Simulation summary

BrSeU [P1̄, No. 2] by r2SCAN+rVV10 => volume per atom 30.3 Å³/atom
MnRh3Al2 [P4/mmm] by r²SCAN => volume per atom 13.5 Å³/atom
Pd₅V [Cmmm, No. 65] by r²SCAN => volume per atom 14.7 Å³/atom
Ag₁₂Ba₂In₇ [P6̄, No. 174] by r²SCAN => volume per atom 22.5 Å³/atom
AgAuBr₄ [C2/c, No. 15] by r2SCAN+rVV10 => volume per atom 27.7 Å³/atom
Al₂NiSi₂ [Immm, No. 71] by r²SCAN => volume per atom 15.4 Å³/atom
C₁₇H₁₃FO₄S [P1̄, No. 2] by r2SCAN+rVV10 => volume per atom 9.2 Å³/atom
C₁₇H₁₇ClN₂O [P1̄, No. 2] by r2SCAN+rVV10 => volume per atom 9.4 Å³/atom
Br₆LaNaRb₂ [P2₁/c, No. 14] by r2SCAN+rVV10 => volume per atom 35.4 Å³/atom
Ba4RhCu2Zn [P-6m2] by r2SCAN+rVV10 => volume per atom 35.6 Å³/atom
Ca₃Cu₂Ge₄ [C2/m, No. 12] by r²SCAN => volume per atom 21.3 Å³/atom
C₁₇H₁₅BrOS [P2₁, No. 4] by r2SCAN+rVV10 => volume per atom 10.0 Å³/atom
Cu₂Mg₂Sr [C2/m, No. 12] by r²SCAN => volume per atom 23.0 Å³/atom
Ge2As2O7 [P-1] by r²SCAN => volume per atom 15.9 Å³/atom
CaCu₆In₆ [Immm, No. 71] by r²SCAN => volume per atom 17.5 Å³/atom
Rh₆Sc₅Zr [Cmmm, No. 65] by r²SCAN => volume per atom 16.8 Å³/atom
BrO₂PbTl [P2₁/m, No. 11] by r2SCAN+rVV10 => volume per atom 21.1 Å³/atom
ordered BaMg₀.₅Zn₁.₅Ge₂ [P4̄m2, No. 115] by r²SCAN => volume per atom 22.3 Å³/atom
Cu₃Ge₄InLa₂ [P4̄m2, No. 115] by r²SCAN => volume per atom 19.4 Å³/atom
Se₄Te₂TiW₂ [P3m1, No. 156] by r2SCAN+rVV10 => volume per atom 23.2 Å³/atom
filled skutterudite NdP₁₂Ru₄ by r²SCAN => volume per atom 15.5 Å³/atom
Na2HoIO6 [P21/c] by r²SCAN => volume per atom 12.5 Å³/atom
C₆H₆N₉Na₃O₃ [P6̄2c, No. 190] by r2SCAN+rVV10 => volume per atom 10.6 Å³/atom
Ba₂Ge₄Ni₅ [C2/m, No. 12] by r²SCAN => volume per atom 19.1 Å³/atom
Na6ZnBr6Cl2 [Fm-3m] by r2SCAN+rVV10 => volume per atom 25.3 Å³/atom
BaBi₂PdPt [P2₁/m, No. 11] by r2SCAN+rVV10 => volume per atom 26.0 Å³/atom
I₆Mg₂Ni [P3̄1m, No. 162] by r2SCAN+U+rVV10 => volume per atom 33.0 Å³/atom
Cr₂NiPd₉ [P4/mmm, No. 123] by r²SCAN => volume per atom 14.5 Å³/atom
IrRh₃Ti₄ [P4/mmm, No. 123] by r²SCAN => volume per atom 14.8 Å³/atom
BiCa₃Te [Cmce, No. 64] by r2SCAN+rVV10 => volume per atom 32.6 Å³/atom
BiCs₂Cu₃F₁₂ [R3̄m, No. 166] by r²SCAN => volume per atom 16.1 Å³/atom
MgMn₄Zr [F4̄3m, No. 216] by r²SCAN => volume per atom 16.5 Å³/atom